aqueous [MoO2F3(OH)]²⁻, distorted octahedral, singlet / ωB97M-V/SMD//B3LYP-D4 with no outer waters / intrinsic atomic orbital charge on Mo 1.98 e / mean intrinsic atomic orbital charge per F ligand -0.70 e / mean intrinsic atomic orbital charge per oxo ligand -0.69 e / intrinsic atomic orbital charge on the hydroxide ligand -0.49 e / intrinsic atomic orbital charge on the most positive H 0.391 e
[MoO(H2O)5]2+ cation in aqueous media, dist. oct., spin mult. 1 / ωB97M-V/SMD//B3LYP-D4 with no outer waters / intrinsic atomic orbital charge on Mo 1.48 e / mean intrinsic atomic orbital charge per water ligand 0.21 e / intrinsic atomic orbital charge on the oxo ligand -0.52 e / intrinsic atomic orbital charge on the most positive H 0.449 e
aqueous [MoO2(C3H3O4)2(H2O)], distorted octahedral, singlet, ligand bound by 3 carboxyl O, protonated at carboxyl O ×2; ligand, in any protonation state: malonate / ωB97M-V/SMD//B3LYP-D4 with no outer waters / intrinsic atomic orbital charge on Mo 1.87 e / mean intrinsic atomic orbital charge per malonate ligand -0.44 e / intrinsic atomic orbital charge on the water ligand 0.09 e / mean intrinsic atomic orbital charge per oxo ligand -0.54 e / intrinsic atomic orbital charge on the most positive H 0.444 e
aqueous [MoO2(C6H4O2)(OH)(H2O)]⁻, distorted octahedral, singlet, ligand bound by 2 phenolic O; ligand, in any protonation state: catecholate / ωB97M-V/SMD//B3LYP-D4 with no outer waters / intrinsic atomic orbital charge on Mo 1.86 e / intrinsic atomic orbital charge on the catecholate ligand -1.16 e / mean intrinsic atomic orbital charge per oxo ligand -0.68 e / intrinsic atomic orbital charge on the hydroxide ligand -0.43 e / intrinsic atomic orbital charge on the water ligand 0.07 e / intrinsic atomic orbital charge on the most positive H 0.420 e
[MoO3(C2O4)]²⁻ dianion in the aqueous phase, distorted trigonal bipyramidal, singlet, ligand bound by 2 carboxyl O; ligand, in any protonation state: oxalate / ωB97M-V/SMD//B3LYP-D4 with no outer waters / intrinsic atomic orbital charge on Mo 1.83 e / intrinsic atomic orbital charge on the oxalate ligand -1.49 e / mean intrinsic atomic orbital charge per oxo ligand -0.78 e
uncharged aqueous species [MoO2Cl2(H2O)2], dist. oct., spin mult. 1 / ωB97M-V/SMD//B3LYP-D4 with no outer waters / intrinsic atomic orbital charge on Mo 1.65 e / mean intrinsic atomic orbital charge per Cl ligand -0.45 e / mean intrinsic atomic orbital charge per water ligand 0.12 e / mean intrinsic atomic orbital charge per oxo ligand -0.49 e / intrinsic atomic orbital charge on the most positive H 0.435 e
[MoO2F(OH)3]³⁻(aq), distorted octahedron, spin multiplicity 2 / ωB97M-V/SMD//B3LYP-D4 with no outer waters / intrinsic atomic orbital charge on Mo 1.72 e / intrinsic atomic orbital charge on the F ligand -0.78 e / mean intrinsic atomic orbital charge per oxo ligand -0.94 e / mean intrinsic atomic orbital charge per hydroxide ligand -0.69 e / intrinsic atomic orbital charge on the most positive H 0.357 e / spin population on Mo 0.84
uncharged aqueous species [MoO2(C2H4NO2)(OH)(H2O)], distorted octahedral, singlet, ligand bound by 1 O on N and 1 carbonyl O, protonated at amide N; ligand, in any protonation state: acetohydroxamate / ωB97M-V/SMD//B3LYP-D4 with no outer waters / intrinsic atomic orbital charge on Mo 1.86 e / intrinsic atomic orbital charge on the acetohydroxamate ligand -0.33 e / mean intrinsic atomic orbital charge per oxo ligand -0.62 e / intrinsic atomic orbital charge on the hydroxide ligand -0.39 e / intrinsic atomic orbital charge on the water ligand 0.10 e / intrinsic atomic orbital charge on the most positive H 0.426 e
aqueous [MoO2(C6H5O3)(OH)(H2O)], distorted octahedral, singlet, ligand bound by 1 carbonyl O and 1 phenolic O; ligand, in any protonation state: maltolate / ωB97M-V/SMD//B3LYP-D4 with no outer waters / intrinsic atomic orbital charge on Mo 1.87 e / intrinsic atomic orbital charge on the maltolate ligand -0.33 e / mean intrinsic atomic orbital charge per oxo ligand -0.62 e / intrinsic atomic orbital charge on the hydroxide ligand -0.39 e / intrinsic atomic orbital charge on the water ligand 0.10 e / intrinsic atomic orbital charge on the most positive H 0.426 e
[MoF3(OH)(H2O)2]⁻ in aqueous solution, octahedral coordination, spin quartet / ωB97M-V/SMD//B3LYP-D4 with no outer waters / intrinsic atomic orbital charge on Mo 1.50 e / mean intrinsic atomic orbital charge per F ligand -0.72 e / mean intrinsic atomic orbital charge per water ligand 0.15 e / intrinsic atomic orbital charge on the hydroxide ligand -0.64 e / intrinsic atomic orbital charge on the most positive H 0.435 e / spin population on Mo 2.77
uncharged aqueous species [MoO2F2(H2O)2], dist. oct., spin mult. 1 / ωB97M-V/SMD//B3LYP-D4 with no outer waters / intrinsic atomic orbital charge on Mo 1.98 e / mean intrinsic atomic orbital charge per F ligand -0.55 e / mean intrinsic atomic orbital charge per oxo ligand -0.57 e / mean intrinsic atomic orbital charge per water ligand 0.13 e / intrinsic atomic orbital charge on the most positive H 0.439 e
uncharged aqueous species [MoO2(C2O4)(H2O)2], distorted octahedral, singlet, ligand bound by 2 carboxyl O; ligand, in any protonation state: oxalate / ωB97M-V/SMD//B3LYP-D4 with no outer waters / intrinsic atomic orbital charge on Mo 1.89 e / intrinsic atomic orbital charge on the oxalate ligand -1.25 e / mean intrinsic atomic orbital charge per water ligand 0.20 e / mean intrinsic atomic orbital charge per oxo ligand -0.52 e / intrinsic atomic orbital charge on the most positive H 0.463 e